DFT results

1. cubic GaAs, tin-hydrogen pair (Sn_Ga–Hᵢ), charge +1, spin 1/2, about C3v symmetry, nucleus: As with 1 H at 1.56 Å, 3 Ga at 2.48 Å and 1 Sn at 2.95 Å, 2.95 Å from the atom with the most spin: DD-PBE0 on HSE06 geometries (remark: this charge is never the stable one) quadrupole coupling constant e²qQ/h of ⁷⁵As 73.4 MHz, Voronoi atomic spin population ρ 0.046 electrons
2. alpha-Al₂O₃, silicon-silicon pair (Si_Al–Si_Al), charge +1, spin 1/2, about C1 symmetry, nucleus: O with 1 Si at 1.73 Å and 3 Al at 1.89 to 2.07 Å, 1.73 Å from the atom with the most spin: PBEsol on HSE06 geometries (remark: this charge is never the stable one; the sign means little, as η is near 1) ¹⁷O quadrupole coupling constant -2.82 MHz